Calculated properties

SrCa2P2 in P-3m1 by GLLB-SC => calculated band gap 3.43 eV
Ca2SrCl6 in P-62m by r2SCAN+SOC => calculated band gap 5.25 eV
TaZnBi in I4/mmm by HSE06 => calculated band gap 0.00 eV
Al4PAs3 in Amm2, pressurized to 4 GPa by SCAN0 => calculated band gap 2.76 eV
Al2B3N4P in Imm2 by HSE06 => calculated band gap 1.97 eV
Y2S2Se in Immm, sheared by +4.5% between the [010] and [100] axes by HSE06 => calculated band gap 2.72 eV
Sc2GaAlN4 in P2/m, uniaxial strain ε = +1% along [100] by HSE06 => calculated band gap 2.29 eV
Ag2TlBiI4Br2 in P1 by optB88-vdW => calculated band gap 1.99 eV
CsAcSe2 in P6_3/mmc, (11-20) plane strained biaxially by +1.6% by TASK => calculated band gap 4.03 eV
Ir2PdZn3 in P4/mmm by HSE06 => calculated band gap 0.00 eV
AgCuAl2O4 in P-6m2, (0001) plane strained biaxially by +0.5% by HSE06 => calculated band gap 2.48 eV
antifluorite Mg2Si, uniaxial strain ε = +1.2% along [001] by HSE06 => calculated band gap 0.53 eV [experiment: unstrained Mg2Si (antifluorite, Fm-3m): band gap 0.77 eV (0 K)]
ZnInF6 in R-3, sheared by +3.6% between the [0001] and [1-100] axes by HSE06 => calculated band gap 0.00 eV
BiPS2I2 in Pm by r2SCAN0 => calculated band gap 2.15 eV
Hf3GeC in Cmcm, on the lattice of Hf3SiC by r²SCAN => calculated band gap 0.00 eV
Ba2MgIn3 in Cm by HISS+SOC => calculated band gap 0.00 eV